Computed values

Within r2SCAN+rVV10, a nickel atom occupying an aluminum lattice site in Al4Sb3As in #215 (ordered phase of the alloy) is found to have a Bader charge of the Ni atom (defect charge -1) of 0.19 e.